Simulation summary

LAK predicts that Ge at the Si position in VTi<sub>2</sub>Si<sub>2</sub> (space group P4/mbm, No. 127) (1 in 12) has an electronic density of states near the Fermi level (within about 0.4 eV) of 0.535 states/eV per atom. HISS predicts that Sn<sub>2</sub>CuPd<sub>9</sub> (space group P4/mmm, No. 123) has an electronic density of states near the Fermi level (within about 0.4 eV) of 0.479 states/eV per atom. HSE06 gives Co<sub>4</sub>TaTi<sub>3</sub>Si<sub>4</sub> (space group Pmm2, No. 25) an electronic density of states near the Fermi level (within about 0.4 eV) of 0.443 states/eV per atom. LDA predicts that Zn at the Cu position in SnCu<sub>2</sub>Te<sub>3</sub> (space group Cm, No. 8) (1 in 10) has an electronic density of states near the Fermi level (within about 0.4 eV) of 0.336 states/eV per atom. PBEsol predicts that IrPdYb (space group Imma, No. 74) (remark: doubtful: two programs disagree under PBEsol) has an electronic density of states near the Fermi level (within about 0.4 eV) of 4.858 states/eV per atom and an energy of mixing ΔE<sub>mix</sub> (reference states: YbIr<sub>2</sub> and YbPd<sub>2</sub>, both in space group Fd-3m) of 51.02 meV/atom. PBEsol gives Mn at the Ti position in In<sub>3</sub>PdIrTi<sub>3</sub> (space group P-6, No. 174) (1 in 9) an electronic density of states near the Fermi level (within about 0.4 eV) of 0.728 states/eV per atom, a spin polarisation of the electronic states near the Fermi level of 1.20 %, a total spin moment per cell of 3.864 μB and a largest atomic spin magnetic moment of 3.622 μB. TM gives a neutral Bi vacancy in Ge<sub>2</sub>BiGaTe<sub>5</sub> (space group R3m, No. 160) (36-atom cell) (remark: doubtful) an electronic density of states near the Fermi level (within about 0.4 eV) of 0.448 states/eV per atom. PBEsol predicts that a neutral H interstitial in BiSnAg<sub>4</sub> (space group F-43m, No. 216) (24-atom cell) has an electronic density of states near the Fermi level (within about 0.4 eV) of 0.309 states/eV per atom.